Computed values

crystal & symmetry & system & method & formation enthalpy [eV atom⁻¹] \\
\hline
weberite calcium pyroantimonate & - & - & r2SCAN & -2.36 \\
Hf$_3$Ti$_3$Ge$_2$B & #189 & - & r2SCAN & -0.70 \\
Hf$_3$Ti$_3$BeGe$_2$ & #189 & - & r2SCAN & -0.54 \\
Cr3N2 & I4/mmm & no spin & r²SCAN+rVV10 & -0.33 \\
CuInTiTe$_3$ & #11 & - & r2SCAN & -0.50 \\